* Sr20Ge11 in Amm2, (110) face: r2SCAN (remark: on (110), C next to Sr, H to Ge) final-state energy for CH4 dissociation onto adjacent sites (r2SCAN) -0.17 eV